First-principles data

Crystal & Symmetry & Method & net spin moment [Bohr magnetons per atom] \\
\hline
CuBaBr$_3$ & P2$_1$/c & r2SCAN+rVV10 & 0.00 \\
Ca6SiO8 & Fm-3m & r2SCAN meta-GGA & 0.00 \\